- amorphous oxide of In and Zn in the atomic ratio 1:5, Zn atom (bonded to 4 O at 1.94 to 2.11 Å), quenched sample no. 5, free of defects: r²SCAN with semicore states (remark: such values missed their lab check; a learned potential made the glass) QCC C_Q for Zn-67 -18.5 MHz
- single W adatom on Mo(110) with 0.25 ML Pt substituted into the top layer: r²SCAN+rVV10 (remark: the added element's arrangement is assumed) exchange-reaction energy with a surface atom -1.613 eV
- HfO4Zr (space group No. 7), N_O–N_O center, ordered alloy, lowest-energy configuration for each charge state: DFT-HSE06 (remark: the supercell may bias an open shell's anisotropy; not checked against measurements) lowest principal value of the defect elastic dipole, q = +3, Fermi energy at the valence-band maximum (expansion positive) 10.9 eV, second-largest principal value of the elastic dipole tensor P_ij at q = +3 with the Fermi level at the valence band edge (positive sign for expansion) 14.5 eV, largest elastic dipole eigenvalue at charge +3, Fermi energy at the valence-band maximum (positive if the lattice expands) 24.1 eV
- ZrO2 (polar orthorhombic, No. 29) doped with Y on 3.12% of cation sites and H on 1.56% of anion sites, cell and ions relaxed to zero stress, single Zr31YO63H SQS cell: DFT (LDA) (remark: not checked against measurements) ε_∞ (mean) 5.48
- on Ru(0001), the step Ru(cyclo-CH2CHCHCHCHCH)(C6H6)(a) → Ru(C6H6)(a) + cyclo-CH2CHCHCHCHCH(a): harmonic transition-state theory on rev-vdW-DF2 (remark: this method missed its lab check on barriers; an adsorbate's ring lies on the surface, and has nearly left its metal; the barrier may be far too high, as the path may not begin at the reactant's lowest pose) log10(k_f/s⁻¹) at 200 °C 3.5, log10(k_f/s⁻¹) at 300 °C 5.4, log10(k_f/s⁻¹) at 400 °C 6.8
- polar orthorhombic HfO2 (space group No. 29), H_i–Al_Hf center, charge +1, spin 1/2, about C1 symmetry, nucleus: Al with 5 O at 1.85 to 1.97 Å and 1 H at 2.12 Å, part of the defect, 2.47 Å from the atom with the most spin: r²SCAN on HSE06 geometries (remark: a lower, rearranged state exists; the electron may be partly the host's own; the isotropic part lacks core polarization) ²⁷Al Fermi contact coupling A_iso -7.70 MHz, axial part b of the aluminum-27 hyperfine interaction (A∥ = A_iso + 2b) 0.69 MHz
- stepped Rh(211) with one Rh atom at a depth of 4.5 Å replaced by H, H against the vacancy wall, formation of the vacancy counted: BEEF-vdW on rescaled rev-vdW-DF2 geometries (remark: the same calculation in rev-vdW-DF2 missed its lab check on pure metals) substitutional energy of H in place of Rh (H from ½ H2 gas, Rh to bulk Rh) 1.88 eV
- tetragonal GeO2, Ar_i center: DFT-HSE06 (remark: the carriers may be the host's own; a lower state may be missing; the guest may have taken a host atom's site; the host's gap may be too narrow; this method missed its lab check) (2+/0) CTL above the VBM 2.20 eV, (2+/0) CTL below the CBM 1.58 eV
- rhombohedral Bi3SbTe6 (space group No. 166), Zn_i center, alloy with an ordered atomic arrangement: G0W0@r²SCAN + r²SCAN+rVV10 relaxation energies (remark: a lower state may be missing; spin-orbit coupling matters here, and is left out; not converged with the cell's size; not checked against measurements) (2+/0) CTL above the VBM 0.48 eV
- amorphous In-Ga oxide (In:Ga = 1:5), O atom (bonded to 3 Ga; 2.77 Å from the defect) (the higher in coupling of 2 such) at an O vacancy with one H 2.9 Å away (charge -1; as H on metal; the missing O was bonded to 4 Ga; the metals nearest to the vacant site are Ga at 1.4 Å, Ga at 1.5 Å, Ga at 2.4 Å, Ga at 3.5 Å and Ga at 3.8 Å): HSE06 on r²SCAN geometries (remark: such values missed their lab check; a learned potential made the glass; metals trap two of the electrons, and in HSE06 such forms are almost never as stable as charge +1) C_Q(¹⁷O) 6.81 MHz
- 3-atom rhenium cluster supported on bare β-Mo2N(001), lowest total energy among the structures sampled, no cluster-surface reaction: RPBE (remark: the same calculation in r2SCAN+rVV10 missed its lab check; rests on an intact structure that is metastable against reacting with the surface) binding energy per atom relative to isolated adatoms (positive = bound) 0.63 eV, energy per atom above the bulk-metal reference 2.13 eV, average energy per atom needed to remove all atoms of the cluster from the surface to vacuum as free atoms 4.92 eV
- bare Cu(111) surface, Si atom (in SiH; bonded to H, and to 4 Cu of the surface) of the adsorbed product of the step SiH2* → SiH* + H* (earlier: SiH4 dissociates at its bond to H, then the fragment gives H to the face), adsorbate coverage of 1.14 per nm²: RPBE ΔSCF on r²SCAN+rVV10 geometries (remark: not checked against measurements; the product may have lower forms) XPS chemical shift of Si 2p3/2 vs. Si bonded to 4 H in SiH4(g) (adsorbate-free surface work function added) -3.53 eV
- beta-N4Si3 (space group No. 176), V_N–C_N center, on N bonded to 3 Si at 1.73 Å on average and N bonded to 3 Si at 1.74 Å on average, magnetization 0 μB per cell at charge +2 and 1 μB per cell at charge +1, not the lowest-energy form at charge +1: DD-r²SCAN + one-dimensional multiphonon theory with HSE06 coupling (remark: one charge is never the lowest (negative U); such values missed their lab check badly, and real capture can be far faster) hole capture cross-section σ_p at 300 K via direct multiphonon emission, defect charge q = +1 before capture 4.1e-18 cm²
- alpha-quartz SiO2 (space group P3221), Zr on Si's site next to Zr on Si's site, charge -1, spin 1/2, about C1 symmetry, nucleus: O with 2 Zr at 1.93 to 1.98 Å, 1.98 Å from the atom with the most spin: DFT-HSE06 (remark: a lower, rearranged state exists) ¹⁷O Fermi contact term -0.61 MHz, ¹⁷O anisotropic HFCC A_aniso (A∥ = A_iso + 2A_aniso) -9.84 MHz, spin density integrated over the atom's Voronoi cell 0.079 electrons, p-projected spin magnetization within the atom's PAW sphere 0.025 electrons
- amorphous phase of In-Ga-Zn-O with 5:1:6 cation stoichiometry, O atom (of a hydroxyl; neighbours In at 2.18 Å (which has 5 O), In at 2.22 Å (6 O), In at 2.55 Å (6 O); H at 0.971 Å; 0.97 Å from the defect) at interstitial H (charge +1; as a hydroxyl; nearest metals In at 2.6 Å, In at 2.7 Å, In at 2.7 Å, Zn at 2.9 Å and Ga at 2.9 Å), broadening of 1 eV, energy axis shifted so the ZnO peak matches experiment: r²SCAN with half a core hole (remark: not checked against measurements; a learned potential made the glass; includes a lasting rearrangement of the glass) O K-edge absorption cross section at the 1st of 4 peaks 1.06 Mb, maximum cross-section σ_max of O K-edge absorption peak 2 of 4 0.93 Mb, O K-edge XAS peak height (absolute cross section, 3rd of 4 peaks) 0.91 Mb, absolute height of the 4th of 4 oxygen K-edge XAS peaks 0.47 Mb
- N diffusion along the coincidence interface of Mo(110) with N-terminated WC-type TaN(0001), matched at 15:14 surface cells, rotated by 0.4°, TaN strained by 1.4% and -0.7%: RPBE (remark: the same calculation in r2SCAN missed its lab check; an idealized interface) ΔE for moving the solute from its most stable bulk Mo site to the segregation site (negative = downhill) -1.93 eV
- clean C54 TiSi2(001) surface, C atom (bonded to 3 H and N; C-N 1.47 Å; one of 4 alike) of intact adsorbed Sn(NMe2)4, adsorbate coverage of 0.64 per nm²: r²SCAN ΔSCF on r²SCAN+rVV10 geometries (remark: not checked against measurements; the thin slab distorts; the surface is metastable, as it has a lower form; partly dissociated, with a bond stretched by over 18%; at best metastable, as a reacted form is lower) Fermi-referenced carbon 1s binding energy plus the adsorbate-free surface's work function, minus the 1s binding energy of carbon bonded to 3 H and N in gaseous Sn(NMe2)4 -1.77 eV, C 1s initial-state CLS (vs. C bonded to 3 H and N in gas-phase TDMASn, adsorbate-free surface work function added) 0.26 eV, final-state (screening) part of the C 1s shift (relative to C bonded to 3 H and N in gaseous Sn(NMe2)4, after adding the adsorbate-free surface's work function) -2.03 eV
- the gas-phase dissociative electron attachment e⁻ + SbH(iPr)2 → SbH(iPr) + iPr⁻: CCSD(T)//ωB97X-D3(BJ) (remark: not checked against measurements) 0 K thermochemical threshold energy 2.44 eV
- GaSb, Hf_Ga center, q = +1, n_def = 1 × 10²⁰ cm⁻³, no scattering by free carriers: PBEsol (partly with r²SCAN force constants) + T-matrix and Boltzmann transport (remark: the same calculation in r2SCAN missed its lab check on dopants that give free carriers; the defect's scattering is probably a little low; the host's gap nearly or wholly closes in this functional) mean phonon-defect scattering rate at 0.5 THz (force-constant perturbation only) 0.48 ns⁻¹, mean phonon-defect scattering rate at 1 THz (force-constant perturbation only) 20 ns⁻¹, mean phonon-defect scattering rate at 1.5 THz (force-constant perturbation only) 89 ns⁻¹, mean phonon-defect scattering rate at 2 THz (force-constant perturbation only) 54 ns⁻¹, mean phonon-defect scattering rate at 3 THz (force-constant perturbation only) 7.5 ns⁻¹
- 4H-CSi, Fe_Si center, 4H polytype, hexagonal silicon site, q = +2, 2 unpaired spins: DFT-r2SCAN minimum principal value of the onsite force-constant tensor Φ_ii of the iron atom 21.8 eV/Å², on-site force constant of Fe along the intermediate principal axis 21.9 eV/Å², on-site force constant of Fe along the stiffest direction 21.9 eV/Å²
- rock-salt PbSe (space group No. 225), Ru_i center: DFT-HSE06 (remark: a lower state may be missing; spin-orbit coupling matters here, and is left out; less sure for a partly filled d or f shell; this method missed its lab check) (1+/0) CTL above the VBM 0.70 eV, (1+/0) CTL below the CBM 0.02 eV
- MgO(111) pre-hydroxylated to 13.1 bridging OH/nm², with 3.3 OH/nm² subsequently displaced by Br, 0.92 nm² slab cell: r²SCAN+rVV10 avg. Bader partial charge prior to modification, surface Mg binding 1 added Br 1.75 e, final-state mean Bader charge of surface magnesium bonded to 1 added Br 1.74 e, mean interatomic distance, prior to modification, along the Mg–O back bonds that stay intact, for surface Mg binding 1 added Br 2.067 angstrom, post-modification average Mg–O back-bond distance (unbroken bonds) at surface Mg sites with 1 added Br 2.044 angstrom
- GaN, Mn_Ga–Al_Ga center, charge 0, spin 2, about Cs symmetry, nucleus: Ga with 4 N at 1.94 to 1.95 Å, 3.2 Å from the atom with the most spin, mean of 2 alike: PBEsol on HSE06 geometries (remark: the isotropic part lacks core polarization) ⁶⁹Ga isotropic hyperfine coupling 21.1 MHz, Ga-69 dipolar hyperfine constant A_dip (A∥ = A_iso + 2A_dip) 1.48 MHz
- gaseous Hf(SiCl3)(NMe2)3⁻, doublet, anion of: tris(dimethylamido)(trichlorosilyl)hafnium: ωB97X-D3(BJ) Hirshfeld charge on Hf 0.51 e, Hirshfeld charge on the trichlorosilyl ligand -0.68 e, minimum q_Hirshfeld among the NMe₂ ligands -0.32 e, max q_Hirshfeld(NMe2 ligand) -0.23 e, Hirshfeld spin on Hf 0.53, Hirshfeld spin population on the trichlorosilyl ligand 0.34